r2SCANh predicts that orthorhombic silver tungstate (Ag2WO4) [Pnn2, no. 34] (remark: the highest of several in any direction) has an ω_LO(Γ) of 921 cm-1.

r2SCAN+D3 predicts that HgCl [I4/mmm] (remark: the highest of several in any direction) has an ω_LO(Γ) of 279 cm-1.

HSE06+D3 gives tetragonal potassium bifluoride (remark: the highest of several in any direction) an ω_LO(Γ) of 1756 cm-1.

RPBE gives cubic rubidium cobalt fluoride (RbCoF3) [Pm-3m, no. 221] (remark: the highest of several) an ω_LO(Γ) of 372 cm-1.

PBE gives chalcopyrite-type zinc tin phosphide (remark: the highest of several in any direction) an ω_LO(Γ) of 340 cm-1.

r2SCAN+D4 gives wolframite nickel tungstate (remark: the highest of several in any direction; with HSE06's ε∞) an ω_LO(Γ) of 901 cm-1.

r2SCANh gives magnesium aluminate spinel [Fd-3m, no. 227] (remark: the highest of several) an ω_LO(Γ) of 867 cm-1.

PBE+D3 gives InTe [Fm-3m] (remark: the same as its TO mode, since it is a metal in this method) an ω_LO(Γ) of 91.2 cm-1.

PBEsol gives rock-salt cadmium oxide (remark: the same as its TO mode, since it is a metal in this method) an ω_LO(Γ) of 253 cm-1. Experiment gives it a zone-centre LO phonon of 527 cm⁻¹ (cubic).

BLYP gives rhombohedral Sb2Te3 [R-3m] (remark: it relaxed far from the starting structure; the highest of several in any direction) an ω_LO(Γ) of 145 cm-1.

r2SCAN+D4 gives T′-Nd2CuO4 [I4/mmm] (remark: the highest of several in any direction; with HSE06's ε∞) an ω_LO(Γ) of 627 cm-1.

PBE+D3 gives CdCl2 [R-3m] (remark: the highest of several in any direction) an ω_LO(Γ) of 228 cm-1.

revPBE predicts that spinel zinc chromite (remark: the highest of several) has an ω_LO(Γ) of 632 cm-1.

LDA gives anatase titanium dioxide (remark: the highest of several in any direction) an ω_LO(Γ) of 864 cm-1.

PBEsol+U, on the crystal relaxed again in that, with a U of 3.9 eV on Mn predicts that rutile manganese(II) fluoride [P42/mnm, no. 136] (remark: the highest of several in any direction) has an ω_LO(Γ) of 480 cm-1.

RPBE gives spinel cadmium chromite [Fd-3m, no. 227] (remark: the highest of several) an ω_LO(Γ) of 602 cm-1.

revPBE+D3 gives double perovskite Ba2MgWO6 [Fm-3m] (remark: the highest of several) an ω_LO(Γ) of 693 cm-1.

r²SCAN gives rhombohedral Bi2Te3 [R-3m] (remark: the highest of several in any direction) an ω_LO(Γ) of 142 cm-1.

BLYP predicts that cubic cobalt(II) oxide [Fm-3m, no. 225] (remark: the mean of the levels into which its lower symmetry splits it; the same as its TO mode, since it is a metal in this method) has an ω_LO(Γ) of 316 cm-1. Experiment gives it a zone-centre LO phonon of 542 cm⁻¹ (NaCl structure).

PBEsol gives monoclinic potassium lead chloride (KPb2Cl5) [P21/c, no. 14] (remark: it relaxed far from the starting structure; the highest of several in any direction) an ω_LO(Γ) of 223 cm-1.

B3LYP predicts that wakefieldite (yttrium orthovanadate) (remark: the highest of several in any direction) has an ω_LO(Γ) of 966 cm-1.

HSE06 predicts that monoclinic potassium lutetium tungstate (remark: the highest of several in any direction) has an ω_LO(Γ) of 967 cm-1.

r2SCAN+D4 predicts that cubic cesium silver bismuth bromide (Cs2AgBiBr6) [Fm-3m, no. 225] (remark: the highest of several) has an ω_LO(Γ) of 178 cm-1.

PBE+U gives orthorhombic tungsten ditelluride (remark: the highest of several in any direction) an ω_LO(Γ) of 165 cm-1.

B3LYP predicts that Li3NiCoMnO6 [C2] (remark: the highest of several in any direction) has an ω_LO(Γ) of 688 cm-1.

rev-vdW-DF2 gives NaCl-type silver fluoride (remark: the same as its TO mode, since it is a metal in this method) an ω_LO(Γ) of 182 cm-1. Measurements on AgF (Fm-3m) find a zone-centre LO phonon of 9.6 THz (NaCl structure).

HSE06 predicts that spinel zinc manganite (remark: the highest of several in any direction) has an ω_LO(Γ) of 741 cm-1.

PBE gives pyrope garnet Mg3Al2Si3O12 (remark: the highest of several) an ω_LO(Γ) of 1007 cm-1.

HSE06+D3 predicts that inverse spinel magnesium ferrite [Imma, no. 74] (remark: D3 may have made this false; the highest of several in any direction) has an ω_LO(Γ) of 754 cm-1.

PBE+U gives ZnCo2O4 [Fd-3m] (remark: the highest of several) an ω_LO(Γ) of 678 cm-1.

r2SCAN+D4 gives stibnite (antimony trisulfide) (remark: the highest of several in any direction) an ω_LO(Γ) of 348 cm-1.

PBE gives layered lithium cobalt oxide (remark: the highest of several in any direction) an ω_LO(Γ) of 608 cm-1.